Compound	Symmetry	System	Method	Remark	Result
HfW2N3	P21/m	-	rev-vdW-DF2	doubtful: it includes the strain energy of another functional's geometry	formation energy from the elements -0.74 eV per atom
TlSbF4	C2	-	DFT (r2SCAN)	doubtful: two programs disagree under PBEsol	orientationally averaged effective hole mass (harmonic average) 1.774 mₑ; isotropic Poisson ratio (VRH) 0.330; S-wave velocity of the polycrystalline material 1.116 km s⁻¹; Debye characteristic temperature from elastic data 139.3 K
Ag2NiGeSe4	I-4	FM	DFT (PBEsol)	-	mean atomic volume 23.0 A^3/atom
MnVSe3	P21/m	+2.25% (001) biaxial strain, out-of-plane dimension fixed	r²SCAN+rVV10	doubtful: the gap is so narrow that the bands may be crossed or inverted	theoretical E_g^dir 0.180 eV
PdCrS4	P2/m	-	r²SCAN+rVV10	-	D(E) averaged from about 0.2 eV below to about 0.2 eV above E_F 0.399 states/eV per atom; spin polarization near E_F 38.97 %; maximum local spin moment 2.783 μB
Ga4P3N	Pm-3m	constrained to the Ga4As3N lattice	hybrid DFT (HSE06)	-	theoretical E_gap 0.00 eV
Zr2Pt3SSe9	Cm	-	rev-vdW-DF2	doubtful: the gap is so narrow that the bands may be inverted	effective mass of electrons 0.67 mₑ
CaZn3Se3Te	R3m	-	DFT (PBEsol)	-	effective mass of electrons 0.12 mₑ
MoFeIr2	P4/mmm	+2.4% uniaxial strain along [001]	MACE-MPA-0 (machine-learned potential)	-	mean atomic volume 14.1 A^3/atom
W3Cr3C2N4	P3m1	constrained to the Nb3Cr3C2N4 lattice	TPSS	-	theoretical E_gap 0.00 eV
Mg3Y2Lu2Co2	C2/m	C2/m atomic arrangement with 42% mixed pairs	PET-OMat-S (machine-learned potential)	-	mean atomic volume 23.3 A^3/atom
Hf2SnSSe5	Cm	-	SCAN+rVV10	-	formation energy from the elements -1.09 eV per atom
SrPb5Te6	C2/m	+3% biaxial strain in the (001) plane	DFT (PBEsol)	-	orientationally averaged effective hole mass (harmonic average) 0.216 mₑ; elastic strain energy 9.941 meV/atom; average in-plane stress (σ_xx + σ_yy)/2 (tensile > 0) 1.540 GPa
Mo2ZrTiSi4	Pm	-	PET-OMAD-S (machine-learned potential)	-	modulus of rigidity (Hill average) 98.41 GPa; Hill-averaged Young's modulus 248.8 GPa; isotropic Poisson ratio (VRH) 0.264; longitudinal wave velocity of the polycrystalline aggregate 7.009 km s⁻¹; S-wave velocity of the polycrystalline material 3.968 km s⁻¹; Debye characteristic temperature from elastic data 536.0 K
MgHg5S2Te4	P3m1	-	vdW-DF3-opt1	doubtful: it includes the strain energy of another functional's geometry	formation energy from the elements -0.21 eV per atom
Zr2TiPd2Ni2As4	Pm	-3% biaxial strain in the (001) plane	DFT (PBEsol)	-	power reflection coefficient at 589 nm 53.98 %; 589 nm refractive index 3.433; extinction coefficient k at 589 nm 3.192; 193 nm refractive index 1.925; extinction coefficient k at 193 nm 2.163
AuZn5	Cmmm	-	DFT-LDA	-	power reflection coefficient at 589 nm 85.87 %; 589 nm refractive index 1.129; extinction coefficient k at 589 nm 5.236; 193 nm refractive index 0.626; extinction coefficient k at 193 nm 1.719
Pb3Hg5Se8	P3m1	-	DFT (r2SCAN)	-	density ρ 7.089 g/cc; mean nearest-neighbour (NN) spacing 2.735 Å; unit cell dimension a 4.394 Å; lattice constant c 31.61 Å; average distance from the Se site to the atoms in its nearest-neighbour shell 2.765 Å
Ir4Bi4TeS3	R3	-	DFT (PBEsol)	-	orientationally averaged effective hole mass (harmonic average) 0.330 mₑ; optical transition energy (median) 2.416 eV
BaSrCrSnO6	F-43m	-1.5% biaxial strain in the (001) plane	DFT (PBEsol)	-	magnetization M 0.20 μB/atom
ReW3Se7Te	P3m1	-	DFT (PBEsol)	-	D(E) averaged from about 0.4 eV below to about 0.4 eV above E_F 0.204 states/eV per atom
CuCoCl3I	P1	-	DFT-LDA	doubtful: it includes the strain energy of another functional's geometry	formation energy from the elements -0.57 eV per atom
CrCo7	P4/mmm	(001)-plane biaxial strain: -1.5%	DFT (PBEsol)	doubtful	perpendicular strain ε_⊥ along the (001) normal 1.678 %
LaZr7Si8	Cm	-	DFT (PBEsol)	-	D(E) averaged from about 0.4 eV below to about 0.4 eV above E_F 0.385 states/eV per atom